DFT results

Formula; Space group; Case; Method; Remark; Surface energy per unit area [J/m2]
Sn2STe; R-3m; (11-20) face, slab thickness = 4.3 Å; DFT (PBE); doubtful: it includes the strain energy of another functional's geometry; 0.10
B3 AlP; -; (110) face, slab thickness = 11.6 Å; DFT (PBE); doubtful: it includes the strain energy of another functional's geometry; 0.93